First-principles data

r2SCAN meta-GGA run on Ge2 Ir1 Zr2 (C2/m), recoil-free γ-ray resonance absorption by iridium-193 finished: Ir quadrupole splitting = 2.28 mm/s, iridium electric field gradient (V_zz) = 13.8 ×10²¹ V/m², EFG asymmetry (Ir) = 0.67